Compound, Space group, Functional, Result
triclinic boron trihydroxide, "P-1, no. 2", r²SCAN+rVV10, n-type DOS effective mass 0.57 m₀; effective density of states at the conduction band edge at 300 K 1.1e+19 cm^-3; energy difference between the first and second conduction bands 2.21 eV; hole effective mass 9.8 m₀; density of states effective mass of holes 17 m₀; valence band effective density of states Nv at 300 K 1.7e+21 cm^-3
Y6PSe3S2, C2/m, DFT-r2SCAN, reflectivity at 450 nm 11 %; reflectivity at 550 nm 46 %; reflectivity at 633 nm 66 %; reflectivity at 650 nm 68 %
CaMn2O4, "P-1, no. 2", r²SCAN+U shifted to the HSE06 gap, n(589 nm) at 48° from the a axis 1.84; 589 nm refractive index for polarization 27° off the c-axis 2.07; n(589 nm) at 35° from the b axis 2.22
Ag9Au2Zn, "P4/mmm, no. 123", DFT-r2SCAN, compression modulus 111 GPa
SrFe2C2, "I4/mmm, no. 139", DFT-r2SCAN, modulus of rigidity 68.3 GPa; modulus of elasticity in tension 168 GPa; negative ratio of transverse to axial strain 0.23; ρ 5.71 g/cm^3; bulk modulus (K) 102 GPa; universal elastic anisotropy index 1.8
NH4La(C2O4)2, "P21/c, no. 14", r²SCAN+rVV10, electron band mass 3.80 m₀
Pt2AgSi4, R-3m, DFT-r2SCAN, spectral width of the indefinite-permittivity range 0.00 eV; mean interband ε″ (800–2500 nm) 24
NbSeI3, "C2/c, no. 15", r²SCAN+rVV10, elastic constant C46 0.5 GPa
TiTeSe4, "P2/m, no. 10", r²SCAN+rVV10 shifted to the HSE06 gap, calculated offset of the absorption onset above the band gap 0.25 eV; optical absorption edge at 10 μm⁻¹ (direct transitions only) 1.05 eV; direct-transition absorption coefficient α(589 nm) 34 per μm; limiting efficiency of a 0.5-micrometre-thick solar cell based on the direct absorption spectrum 14.0 %
EuAsO2Br, "P21/m, no. 11", DFT-r2SCAN, As 4p electron count per atom (filled states) 1.7; occupied As 4p band center relative to the valence band maximum -6.89 eV; O 2p electron count per atom (filled states) 4.6; occupied O 2p band center relative to the valence band maximum -6.22 eV; Br 4p electron count per atom (filled states) 5.4; occupied Br 4p band center relative to the valence band maximum -4.74 eV
Pd7SnSb2Te2, I4/mmm, DFT-r2SCAN, reflectivity at 450 nm 60 %; reflectivity at 550 nm 70 %; reflectivity at 633 nm 71 %; reflectivity at 650 nm 70 %
Ni2CoSe4, "C2/m, no. 12", DFT-r2SCAN, intraband plasma frequency 2.44 eV; root mean square (RMS) electron velocity on the Fermi surface 3.21 ×10⁵ m/s; ρ0λ product 28.5 ×10⁻¹⁶ Ω m²; lowest Drude plasma frequency 1.81 eV; Drude plasma energy (maximum over directions) 2.97 eV; resistivity–mean free path product along the best axis 20.0 ×10⁻¹⁶ Ω m²
monoclinic palladium diselenide, -, DFT-r2SCAN, splitting of the top two valence bands 0.31 eV
CeZnPN, "R-3m, no. 166", DFT-r2SCAN, Ce–N nearest-neighbor distance 2.27 Å; Zn–P nearest-neighbor distance 2.38 Å
Fr3La(AsO4)2, "P-3m1, no. 164", DFT-r2SCAN, La 5d electron count per atom (filled states) 1.2; occupied La 5d band center relative to the valence band maximum -2.83 eV; La 4f electron count per atom (filled states) 0.2; occupied La 4f band center relative to the valence band maximum -1.72 eV; As 4s electron count per atom (filled states) 0.5; occupied As 4s band center relative to the valence band maximum -7.51 eV
BaPt2Ge2, "C2/c, no. 15", DFT-r2SCAN, ρλ along the worst axis 39.2 ×10⁻¹⁶ Ω m²
RbTlFeBr4, P21, r²SCAN+U+rVV10, absolute local spin moment on Fe including SOC 3.52 Bohr magnetons
Na5InS4, "P21/m, no. 11", DFT-r2SCAN, modulus of rigidity 11.6 GPa; modulus of elasticity in tension 30.5 GPa; negative ratio of transverse to axial strain 0.31; ρ 2.56 g/cm^3; bulk modulus (K) 25.5 GPa; universal elastic anisotropy index 2.4
BaSr2Mg3, "P4/mmm, no. 123", DFT-r2SCAN, density of electronic states at εF 0.82 per eV per atom
Bi14MoO24, "I4/m, no. 87", DFT-r2SCAN, mean Bader atomic volume of bismuth 19.5 Å3; mean Bader atomic volume of molybdenum 14.5 Å3; mean Bader atomic volume of oxygen 14.6 Å3
Sr5Sn2Bi, I4/mcm, DFT-r2SCAN, elastic constant C11 66.4 GPa; elastic constant C12 14.7 GPa; elastic constant C13 17.4 GPa; elastic constant C33 41.1 GPa; elastic constant C44 23.2 GPa; elastic constant C66 27.1 GPa
Ag9InAl2, "P4/mmm, no. 123", DFT-r2SCAN, ΔEf -0.03 eV per atom
AuPbSb, "P63mc, no. 186", r²SCAN+rVV10, density of electronic states at εF 0.22 per eV per atom
Ce6CO5, "C2/m, no. 12", DFT-HSE06, calculated VBM–CBM gap 0.00 eV